Experiment gives Am (β) a band gap of 0 eV (a metal, no gap). According to DFT (PBEsol), Am in I4/mmm has a theoretical bandgap energy of 0.0 eV.
At the HISS level, Mg3Zn2S2Te3 in Imm2 shows a theoretical bandgap energy of 2.7 eV.